Relaxed structures from a DFT study of F on S's site in free-standing monolayer MoS2 (2H) under 2% biaxial tension

They can include metastable forms and reference structures, such as a clean host or a free molecule. Learned potentials proposed many of the starting structures, and made any amorphous part.

A slab (FMo36S71, net moment 1 μB), relaxed in HSE06:
108
Lattice="19.28 0 0 -9.64 16.697 0 0 0 19" pbc="T T F"
S 15.998 1.829 7.92
S -1.618 4.71 7.92
S 12.825 1.848 7.982
S -0.018 1.865 8.012
S 3.205 1.879 8.001
S 6.423 1.859 8.004
S 9.629 1.855 8.001
S 1.629 4.604 8.015
S 4.819 4.642 8.021
S 8.025 4.642 8.012
S 11.232 4.642 7.997
S 14.442 4.649 7.976
S -3.221 7.448 7.982
S 0.011 7.422 8.004
S 3.216 7.411 8.025
S 6.423 7.422 8.024
S 9.631 7.426 8.014
S 12.843 7.432 7.997
S -4.825 10.213 8.001
S -1.604 10.208 8.002
S 1.612 10.202 8.015
S 4.823 10.202 8.026
S 8.03 10.206 8.023
S 11.239 10.208 8.012
S -6.433 12.988 8.004
S -3.214 12.988 8
S 0.003 12.985 8.007
S 3.218 12.982 8.015
S 6.436 12.989 8.025
S 9.636 12.985 8.021
S -8.058 15.765 8.001
S -4.823 15.771 7.995
S -1.608 15.769 8
S 1.604 15.764 8.002
S 4.825 15.759 8.004
S 8.074 15.767 8.015
Mo 17.575 2.839 9.37
Mo 0.025 0.009 9.538
Mo 3.204 0.005 9.518
Mo 6.423 0.001 9.527
Mo 9.637 -0.001 9.529
Mo 12.851 0.003 9.523
Mo 16.082 0.004 9.517
Mo 1.611 2.757 9.538
Mo 4.821 2.781 9.541
Mo 8.029 2.782 9.535
Mo 11.238 2.782 9.523
Mo 14.44 2.778 9.491
Mo -3.219 5.585 9.491
Mo 0.004 5.55 9.517
Mo 6.425 5.565 9.549
Mo 9.636 5.566 9.536
Mo 12.846 5.57 9.516
Mo -1.61 8.349 9.523
Mo 1.606 8.346 9.542
Mo 8.031 8.35 9.55
Mo -4.824 8.356 9.523
Mo 11.244 8.352 9.536
Mo -6.429 11.135 9.535
Mo -3.214 11.134 9.529
Mo 0 11.131 9.536
Mo 3.213 11.131 9.548
Mo 9.639 11.133 9.549
Mo -8.031 13.914 9.541
Mo -4.823 13.916 9.527
Mo -1.609 13.915 9.53
Mo 1.607 13.915 9.536
Mo 4.822 13.916 9.542
Mo 3.209 5.552 9.555
Mo 4.819 8.345 9.554
Mo 6.429 11.134 9.554
Mo 8.043 13.925 9.555
F 0.278 1.694 10.829
S 12.855 1.861 11.044
S 16.095 1.883 11
S -1.617 4.599 11
S 14.464 4.636 11.022
S -3.217 7.416 11.044
S 3.214 1.847 11.058
S 6.428 1.849 11.063
S 9.64 1.854 11.057
S 1.58 4.604 11.061
S 4.821 4.63 11.078
S 8.036 4.634 11.069
S 11.251 4.637 11.053
S -0.009 7.404 11.052
S 3.205 7.414 11.078
S 6.427 7.419 11.08
S 9.643 7.419 11.069
S 12.856 7.418 11.053
S -4.819 10.205 11.058
S -1.61 10.199 11.057
S 1.601 10.202 11.071
S 4.818 10.205 11.079
S 8.035 10.205 11.08
S 11.252 10.203 11.069
S -6.421 12.988 11.063
S -3.216 12.989 11.056
S -0.003 12.988 11.062
S 3.212 12.992 11.071
S 6.428 12.997 11.078
S 9.647 12.989 11.078
S -8.026 15.773 11.058
S -4.829 15.774 11.05
S -1.61 15.77 11.056
S 1.609 15.775 11.057
S 4.83 15.785 11.051
S 8.049 15.81 11.061

A slab (FMo36S71, charge -1, net moment 2 μB), relaxed in HSE06:
108
Lattice="19.28 0 0 -9.64 16.697 0 0 0 19" pbc="T T F"
S 3.255 1.826 7.94
S 16.029 1.826 7.942
S -1.618 4.698 7.934
S 1.617 4.699 7.933
S 6.441 1.845 7.982
S 9.64 1.849 7.993
S 12.84 1.845 7.982
S 0 1.861 8.015
S 4.825 4.64 7.983
S 8.035 4.635 7.992
S 11.245 4.635 7.992
S 14.455 4.639 7.983
S -3.219 7.442 7.986
S 3.218 7.442 7.985
S 6.428 7.424 7.996
S 9.64 7.42 8
S 12.852 7.424 7.996
S -0.001 7.45 7.983
S -4.822 10.21 8.002
S -1.609 10.218 7.996
S 1.607 10.218 7.996
S 4.821 10.21 8.001
S 8.034 10.203 8.006
S 11.246 10.203 8.006
S -6.43 12.985 8.007
S -3.214 12.988 8.001
S -0.001 12.991 7.999
S 3.213 12.987 8
S 6.428 12.984 8.006
S 9.64 12.979 8.013
S -8.065 15.759 8.011
S -4.824 15.759 7.998
S -1.606 15.765 7.995
S 1.605 15.765 7.995
S 4.822 15.758 7.996
S 8.062 15.757 8.01
Mo 1.674 2.835 9.399
Mo 17.612 2.838 9.401
Mo 4.83 2.77 9.497
Mo 8.035 2.778 9.519
Mo 11.246 2.778 9.518
Mo 14.451 2.77 9.496
Mo -3.211 5.58 9.5
Mo -0.001 5.587 9.497
Mo 3.21 5.58 9.499
Mo 6.427 5.564 9.516
Mo 9.64 5.561 9.522
Mo 12.853 5.564 9.516
Mo 8.032 8.345 9.528
Mo 11.247 8.345 9.528
Mo -4.821 8.352 9.523
Mo -1.609 8.362 9.517
Mo 1.608 8.362 9.517
Mo 4.82 8.352 9.523
Mo -6.427 11.13 9.533
Mo -3.213 11.136 9.529
Mo -0.001 11.138 9.526
Mo 3.212 11.136 9.528
Mo 6.426 11.129 9.532
Mo 9.64 11.125 9.536
Mo -4.818 13.911 9.53
Mo -1.607 13.915 9.527
Mo 1.606 13.915 9.527
Mo 4.816 13.911 9.529
Mo 8.032 13.905 9.54
Mo 11.246 13.907 9.541
Mo -6.437 16.685 9.522
Mo -3.212 16.695 9.52
Mo 0 16.694 9.523
Mo 3.212 16.694 9.519
Mo 6.435 16.681 9.521
Mo 9.637 16.673 9.557
F -0.008 1.514 10.908
S 3.178 1.873 11.008
S 6.421 1.854 11.043
S 9.64 1.853 11.048
S 12.86 1.854 11.042
S 16.103 1.872 11.005
S -1.591 4.618 11.007
S 1.59 4.615 11.004
S 4.809 4.629 11.026
S 8.029 4.633 11.046
S 11.251 4.633 11.046
S 14.471 4.628 11.026
S -3.209 7.419 11.043
S 0 7.426 11.037
S 3.208 7.419 11.043
S 6.422 7.413 11.05
S 12.857 7.413 11.05
S -4.823 15.772 11.049
S 4.821 15.771 11.049
S 9.64 7.413 11.053
S -4.818 10.202 11.056
S -1.606 10.207 11.054
S 1.605 10.207 11.053
S 4.817 10.202 11.055
S 8.03 10.196 11.06
S 11.249 10.196 11.06
S -6.421 12.983 11.062
S -3.211 12.989 11.058
S 0 12.99 11.055
S 3.21 12.989 11.057
S 6.419 12.982 11.061
S 9.64 12.977 11.067
S -8.028 15.764 11.064
S -1.608 15.772 11.052
S 1.608 15.772 11.051
S 8.023 15.762 11.064

A slab (FMo36S71, charge +1), relaxed in rev-vdW-DF2:
108
Lattice="19.4005 0 0 -9.7003 16.8013 0 0 0 19" pbc="T T F"
S 0.002 1.867 7.928
S 3.232 1.896 7.945
S 16.171 1.897 7.941
S 1.641 4.649 7.943
S -1.642 4.651 7.941
S -8.109 15.856 7.946
S 8.113 15.856 7.943
S 6.465 1.875 7.967
S 9.7 1.872 7.968
S 12.936 1.876 7.963
S 4.858 4.671 7.97
S 8.085 4.671 7.973
S 11.314 4.671 7.971
S 14.542 4.672 7.968
S -3.241 7.461 7.964
S -0.001 7.456 7.954
S 3.24 7.46 7.965
S 6.471 7.467 7.972
S 9.699 7.467 7.975
S 12.928 7.467 7.971
S -4.856 10.265 7.969
S -1.62 10.262 7.962
S 1.619 10.262 7.962
S 4.855 10.265 7.967
S 8.086 10.264 7.972
S 11.314 10.264 7.973
S -6.476 13.065 7.967
S -3.24 13.068 7.964
S -0.001 13.068 7.962
S 3.239 13.068 7.961
S 6.476 13.066 7.964
S 9.701 13.059 7.97
S -4.859 15.873 7.957
S -1.62 15.872 7.963
S 1.62 15.873 7.961
S 4.861 15.873 7.953
Mo 0.001 0.01 9.475
Mo 3.208 0.016 9.488
Mo 6.458 0.006 9.509
Mo 9.7 0.003 9.511
Mo 12.944 0.006 9.505
Mo 16.196 0.016 9.483
Mo -1.609 2.796 9.472
Mo 1.61 2.796 9.474
Mo 4.845 2.805 9.517
Mo 8.082 2.803 9.519
Mo 11.319 2.803 9.516
Mo 14.557 2.804 9.513
Mo -0.001 5.568 9.484
Mo 3.233 5.593 9.516
Mo 6.469 5.602 9.523
Mo 9.7 5.601 9.523
Mo 12.931 5.602 9.52
Mo 16.166 5.594 9.514
Mo -1.618 8.389 9.506
Mo 1.617 8.389 9.506
Mo 4.851 8.397 9.517
Mo 8.084 8.4 9.523
Mo 11.315 8.4 9.523
Mo 14.548 8.397 9.517
Mo -3.237 11.199 9.512
Mo -0.001 11.196 9.507
Mo 3.236 11.199 9.51
Mo 6.47 11.201 9.517
Mo 9.699 11.198 9.523
Mo 12.929 11.201 9.519
Mo -4.861 14.006 9.51
Mo -1.621 14.003 9.509
Mo 1.62 14.003 9.507
Mo 4.861 14.006 9.506
Mo 8.091 14.005 9.516
Mo 11.311 14.004 9.517
F 0.004 1.867 10.715
S 3.198 1.875 11.04
S 16.204 1.873 11.036
S -1.605 4.633 11.036
S 1.602 4.632 11.039
S -0.001 7.437 11.043
S -8.107 15.898 11.04
S -4.875 15.883 11.047
S 4.877 15.883 11.042
S 8.109 15.898 11.038
S 6.462 1.866 11.063
S 9.701 1.866 11.063
S 12.941 1.866 11.059
S 4.85 4.668 11.068
S 8.084 4.666 11.071
S 11.317 4.665 11.069
S 14.55 4.667 11.065
S -3.231 7.462 11.06
S 3.229 7.463 11.061
S 6.465 7.468 11.071
S 9.7 7.467 11.072
S 12.934 7.468 11.07
S -4.85 10.267 11.064
S -1.616 10.26 11.055
S 1.615 10.26 11.054
S 4.849 10.268 11.063
S 8.081 10.268 11.071
S 11.317 10.267 11.071
S -6.47 13.073 11.064
S -3.239 13.071 11.056
S 0 13.067 11.053
S 3.239 13.073 11.054
S 6.469 13.074 11.061
S 9.7 13.068 11.068
S -1.623 15.87 11.056
S 1.624 15.87 11.054

A slab (FMo36S71, net moment 1 μB), relaxed in rev-vdW-DF2:
108
Lattice="19.4005 0 0 -9.7003 16.8013 0 0 0 19" pbc="T T F"
S 16.115 1.857 7.905
S -1.634 4.718 7.904
S -0.011 1.873 7.991
S 3.23 1.886 7.979
S 6.466 1.87 7.983
S 9.693 1.866 7.978
S 12.912 1.863 7.96
S 1.639 4.628 7.99
S 4.85 4.669 7.999
S 8.077 4.67 7.99
S 11.304 4.67 7.975
S 14.533 4.677 7.955
S -3.241 7.488 7.96
S 0.009 7.463 7.976
S 3.237 7.453 8.001
S 6.465 7.467 8.001
S 9.693 7.472 7.991
S 12.924 7.477 7.975
S -4.854 10.274 7.978
S -1.613 10.27 7.977
S 1.624 10.263 7.99
S 4.855 10.265 8.002
S 8.082 10.269 8
S 11.311 10.272 7.99
S -6.471 13.068 7.983
S -3.233 13.068 7.978
S 0.005 13.065 7.982
S 3.241 13.064 7.99
S 6.481 13.072 8.001
S 9.698 13.067 7.999
S -8.102 15.861 7.979
S -4.85 15.868 7.974
S -1.616 15.867 7.978
S 1.617 15.863 7.977
S 4.858 15.862 7.976
S 8.128 15.869 7.99
Mo 17.707 2.845 9.384
Mo 0.028 0.012 9.535
Mo 3.228 0.004 9.515
Mo 6.466 0 9.525
Mo 9.701 -0.001 9.525
Mo 12.936 0.004 9.517
Mo 16.184 0.014 9.506
Mo 1.621 2.769 9.535
Mo 4.854 2.797 9.539
Mo 8.082 2.799 9.532
Mo 11.312 2.8 9.52
Mo 14.537 2.798 9.492
Mo -3.238 5.614 9.492
Mo -0.004 5.579 9.506
Mo 6.466 5.599 9.546
Mo 9.697 5.601 9.533
Mo 12.927 5.604 9.514
Mo -4.853 8.405 9.52
Mo -1.619 8.398 9.517
Mo 1.616 8.393 9.536
Mo 4.849 8.395 9.549
Mo 8.082 8.402 9.546
Mo 11.315 8.403 9.533
Mo -6.467 11.203 9.532
Mo -3.233 11.201 9.525
Mo 0.001 11.198 9.53
Mo 3.235 11.2 9.542
Mo 6.471 11.205 9.549
Mo 9.701 11.203 9.546
Mo -8.079 13.999 9.539
Mo -4.851 14.002 9.525
Mo -1.616 14.001 9.526
Mo 1.62 14.001 9.53
Mo 4.856 14.006 9.536
Mo 3.229 5.583 9.552
Mo 8.096 14.014 9.552
F 0.275 1.709 10.854
S 16.205 1.894 11.02
S -1.621 4.621 11.02
S 14.554 4.665 11.042
S 3.235 1.859 11.075
S 6.472 1.86 11.081
S 9.704 1.864 11.074
S 12.939 1.871 11.061
S 1.584 4.63 11.075
S 4.852 4.659 11.095
S 8.088 4.662 11.086
S 11.322 4.665 11.07
S -0.01 7.444 11.063
S -3.234 7.461 11.061
S 3.224 7.458 11.092
S 6.467 7.465 11.096
S 9.704 7.465 11.085
S 12.938 7.464 11.07
S -4.847 10.266 11.074
S -1.618 10.26 11.071
S 1.612 10.263 11.083
S 4.849 10.268 11.093
S 8.085 10.268 11.096
S 11.323 10.266 11.085
S -6.458 13.067 11.081
S -3.233 13.068 11.072
S 0 13.068 11.075
S 3.235 13.074 11.083
S 6.47 13.08 11.092
S 9.708 13.071 11.095
S -8.076 15.871 11.075
S -4.856 15.872 11.068
S -1.616 15.867 11.073
S 1.623 15.872 11.071
S 4.866 15.888 11.063
S 8.1 15.914 11.075

A slab (FMo36S71, charge -1, net moment 2 μB), relaxed in rev-vdW-DF2:
108
Lattice="19.4005 0 0 -9.7003 16.8013 0 0 0 19" pbc="T T F"
S 3.288 1.855 7.91
S 1.634 4.72 7.91
S 0.015 1.876 7.995
S 6.487 1.862 7.966
S 9.706 1.867 7.981
S 12.935 1.871 7.984
S 16.167 1.88 7.979
S -1.638 4.635 7.989
S 4.864 4.675 7.963
S 8.092 4.67 7.98
S 11.322 4.67 7.992
S 14.551 4.67 7.999
S -3.236 7.454 7.999
S -0.008 7.466 7.978
S 3.239 7.487 7.966
S 6.473 7.473 7.98
S 9.706 7.47 7.992
S 12.935 7.468 8
S -4.854 10.265 7.999
S -1.624 10.264 7.989
S 1.613 10.269 7.978
S 4.853 10.272 7.981
S 8.088 10.27 7.992
S 11.318 10.268 8
S -6.479 13.072 7.999
S -3.24 13.063 7.989
S -0.005 13.065 7.981
S 3.23 13.067 7.978
S 6.47 13.066 7.985
S 9.703 13.067 7.999
S -8.122 15.866 7.989
S -4.856 15.862 7.978
S -1.617 15.864 7.978
S 1.614 15.866 7.978
S 4.847 15.866 7.973
S 8.095 15.86 7.978
Mo 1.705 2.851 9.392
Mo 3.22 0.013 9.508
Mo 6.466 0.001 9.518
Mo 16.167 -0.001 9.514
Mo 19.374 0.001 9.527
Mo 4.864 2.795 9.497
Mo 8.087 2.799 9.523
Mo 11.317 2.799 9.531
Mo 14.548 2.798 9.537
Mo 17.772 2.778 9.526
Mo 0.005 5.582 9.508
Mo 3.236 5.615 9.498
Mo 6.47 5.602 9.518
Mo 9.701 5.6 9.534
Mo 12.935 5.599 9.543
Mo 16.172 5.587 9.548
Mo -4.849 8.397 9.545
Mo -1.616 8.396 9.533
Mo 1.617 8.4 9.518
Mo 4.851 8.404 9.523
Mo 8.084 8.401 9.534
Mo 11.317 8.401 9.544
Mo -6.469 11.203 9.545
Mo -3.235 11.2 9.538
Mo -0.002 11.199 9.528
Mo 3.231 11.201 9.524
Mo 6.466 11.201 9.531
Mo 9.7 11.202 9.543
Mo -4.854 14.004 9.533
Mo -1.62 14.001 9.528
Mo 1.614 14 9.524
Mo 4.847 14.002 9.523
Mo 8.081 14 9.537
Mo 11.308 14.012 9.548
Mo -0.002 16.799 9.524
Mo 3.233 16.798 9.523
F -0.263 1.711 10.835
S 3.197 1.889 11.025
S 1.617 4.625 11.025
S 4.844 4.664 11.045
S 6.463 1.867 11.062
S 9.698 1.864 11.071
S 12.928 1.859 11.075
S 16.166 1.859 11.068
S -1.587 4.632 11.069
S 8.077 4.665 11.07
S 11.314 4.662 11.081
S 14.551 4.66 11.088
S 0.008 7.448 11.061
S -3.226 7.46 11.086
S 3.231 7.464 11.062
S 6.462 7.463 11.07
S 9.697 7.465 11.083
S 12.933 7.466 11.09
S -4.848 10.269 11.088
S -1.614 10.264 11.078
S 1.616 10.262 11.069
S 4.846 10.267 11.071
S 8.078 10.267 11.082
S 11.316 10.268 11.09
S -6.47 13.078 11.086
S -3.235 13.072 11.078
S 0 13.068 11.071
S 3.23 13.068 11.068
S 6.457 13.067 11.075
S 9.695 13.071 11.088
S -8.1 15.911 11.069
S -4.863 15.885 11.061
S -1.622 15.87 11.069
S 1.615 15.865 11.068
S 4.854 15.87 11.064
S 8.075 15.87 11.068
